Within r2SCAN+rVV10, antipolar orthorhombic (Pbca) Hf0.5Zr0.5O2 with Gd on 12.5% of the cation sites and compensating vacancies on 3.12% of the O sites (clamped to the polar phase's (001) plane at -2% biaxial strain, in its own lowest orientation, one quasi-random Hf14Zr14Gd4O62 cell) (remark: not checked against measurements) is found to have a shortest cell edge in the pseudocubic setting of 4.985 Å, an intermediate pseudocubic lattice constant of 5.162 Å and a longest pseudocubic axis of 5.298 Å.

ZrO$_2$:Lu (Pca2₁, 6.25% cation-site substitution, 1.56% of O sites vacant for charge balance) (clamped to the polar phase's (111) plane at -2% biaxial strain, in its own lowest orientation, one quasi-random Zr30Lu2O63 cell) was studied in r2SCAN+rVV10 (remark: not checked against measurements), where its shortest cell edge in the pseudocubic setting equals 5.045 Å, its intermediate pseudocubic lattice constant equals 5.075 Å and its longest pseudocubic axis equals 5.226 Å.

Within PBEsol, ZrO$_2$:Gd (Pca2₁, 12.5% cation-site substitution, 3.12% of O sites vacant for charge balance) (clamped to the polar phase's (001) plane at +2% biaxial strain, in its own lowest orientation, one quasi-random Zr28Gd4O62 cell) (remark: not checked against measurements) is found to have a shortest cell edge in the pseudocubic setting of 5.041 Å, an intermediate pseudocubic lattice constant of 5.201 Å and a longest pseudocubic axis of 5.384 Å.

Within r2SCAN, aluminum and molybdenum co-doped tetragonal-phase Hf$_{0.5}$Zr$_{0.5}$O$_2$ (P42/nmc), at 12.5% and 6.25% of cation sites, respectively (stress-free, one quasi-random Hf13Zr13Al4Mo2O64 cell) (remark: not checked against measurements; the tetragonal cell is distorted, and is tetragonal only on average) is found to have a shortest cell edge in the pseudocubic setting of 5.032 Å, an intermediate pseudocubic lattice constant of 5.049 Å and a longest pseudocubic axis of 5.242 Å.

antipolar orthorhombic (Pbca) ZrO$_2$ co-doped with 6.25 cat.% Mg and 6.25 cat.% Mo (stress-free, one quasi-random Zr28Mg2Mo2O64 cell) was studied in r2SCAN+rVV10 (remark: not checked against measurements), where its shortest cell edge in the pseudocubic setting equals 5.008 Å, its intermediate pseudocubic lattice constant equals 5.070 Å and its longest pseudocubic axis equals 5.236 Å.

antipolar orthorhombic Pbca ZrO$_2$ with an indium cation fraction of 6.25% and a compensating oxygen-vacancy concentration of 1.56% of O sites (clamped to the polar phase's (111) plane at -2% biaxial strain, in its own lowest orientation, one quasi-random Zr30In2O63 cell) was studied in PBEsol (remark: not checked against measurements), where its shortest cell edge in the pseudocubic setting equals 5.004 Å, its intermediate pseudocubic lattice constant equals 5.058 Å and its longest pseudocubic axis equals 5.210 Å.

Within r2SCAN+rVV10, ZrO$_2$:Ga (Pca2₁, 6.25% cation-site substitution, 1.56% of O sites vacant for charge balance) (clamped to the polar phase's (001) plane at +2% biaxial strain, in its own lowest orientation, one quasi-random Zr30Ga2O63 cell) (remark: not checked against measurements) is found to have a shortest cell edge in the pseudocubic setting of 4.993 Å, an intermediate pseudocubic lattice constant of 5.152 Å and a longest pseudocubic axis of 5.366 Å.

Within r2SCAN, polar orthorhombic (Pca21) Hf$_{0.5}$Zr$_{0.5}$O$_2$ with Sn on 6.25% of the cation sites (clamped to the polar phase's (111) plane at 0% biaxial strain, in its own lowest orientation, one quasi-random Hf15Zr15Sn2O64 cell) (remark: not checked against measurements) is found to have a shortest cell edge in the pseudocubic setting of 5.045 Å, an intermediate pseudocubic lattice constant of 5.078 Å and a longest pseudocubic axis of 5.277 Å.

Within r2SCAN+rVV10, the P21/c monoclinic phase of Hf$_{0.5}$Zr$_{0.5}$O$_2$ with Ti dopants occupying 12.5% of cation sites (clamped to the polar phase's (001) plane at -2% biaxial strain, in its own lowest orientation, one quasi-random Hf14Zr14Ti4O64 cell) (remark: not checked against measurements) is found to have a shortest cell edge in the pseudocubic setting of 4.896 Å, an intermediate pseudocubic lattice constant of 5.131 Å and a longest pseudocubic axis of 5.306 Å.

Within PBEsol, the nonpolar Pbcn phase of Hf$_{0.5}$Zr$_{0.5}$O$_2$ with 3.12% cation-site Al and 1.56% anion-site H substitution (stress-free, one quasi-random Zr16Hf15AlO63H cell) (remark: not checked against measurements) is found to have a shortest cell edge in the pseudocubic setting of 4.941 Å, an intermediate pseudocubic lattice constant of 5.181 Å and a longest pseudocubic axis of 5.674 Å.

antipolar orthorhombic Pbca Hf$_{0.5}$Zr$_{0.5}$O$_2$ with a calcium cation fraction of 6.25% and a compensating oxygen-vacancy concentration of 3.12% of O sites (clamped to the polar phase's (001) plane at 0% biaxial strain, in its own lowest orientation, one quasi-random Hf15Zr15Ca2O62 cell) was studied in r2SCAN (remark: not checked against measurements), where its shortest cell edge in the pseudocubic setting equals 5.056 Å, its intermediate pseudocubic lattice constant equals 5.107 Å and its longest pseudocubic axis equals 5.272 Å.

Within r2SCAN+rVV10, aluminum and tungsten co-doped tetragonal-phase HfO$_2$ (P42/nmc), at 6.25% and 3.12% of cation sites, respectively (stress-free, one quasi-random Hf29Al2WO64 cell) (remark: not checked against measurements; the tetragonal cell is distorted, and is tetragonal only on average) is found to have a shortest cell edge in the pseudocubic setting of 5.029 Å, an intermediate pseudocubic lattice constant of 5.050 Å and a longest pseudocubic axis of 5.208 Å.

polar orthorhombic (Pca21) ZrO2 with Nd on 6.25% of the cation sites and compensating vacancies on 1.56% of the O sites (clamped to the polar phase's (001) plane at +2% biaxial strain, in its own lowest orientation, one quasi-random Zr30Nd2O63 cell) was studied in r2SCAN (remark: not checked against measurements), where its shortest cell edge in the pseudocubic setting equals 5.044 Å, its intermediate pseudocubic lattice constant equals 5.198 Å and its longest pseudocubic axis equals 5.417 Å.

tetragonal (P42/nmc) HfO2 with Sc on 9.38% of the cation sites and V on 9.38% of the cation sites (stress-free, one quasi-random Hf26Sc3V3O64 cell) was studied in r2SCAN (remark: not checked against measurements; the tetragonal cell is distorted, and is tetragonal only on average), where its shortest cell edge in the pseudocubic setting equals 5.021 Å, its intermediate pseudocubic lattice constant equals 5.076 Å and its longest pseudocubic axis equals 5.220 Å.

Within r2SCAN+rVV10, antipolar orthorhombic Pbca Hf$_{0.75}$Zr$_{0.25}$O$_2$ with a scandium cation fraction of 12.5% and a compensating oxygen-vacancy concentration of 3.12% of O sites (stress-free, one quasi-random Hf21Zr7Sc4O62 cell) (remark: not checked against measurements) is found to have a shortest cell edge in the pseudocubic setting of 5.013 Å, an intermediate pseudocubic lattice constant of 5.085 Å and a longest pseudocubic axis of 5.194 Å.

Within r2SCAN+rVV10, tetragonal (P42/nmc) ZrO2 with Pr on 18.8% of the cation sites and compensating vacancies on 4.69% of the O sites (stress-free, one quasi-random Zr26Pr6O61 cell) (remark: not checked against measurements; the tetragonal cell is distorted, and is tetragonal only on average; nearer to cubic than to tetragonal) is found to have a shortest cell edge in the pseudocubic setting of 5.186 Å, an intermediate pseudocubic lattice constant of 5.194 Å and a longest pseudocubic axis of 5.209 Å.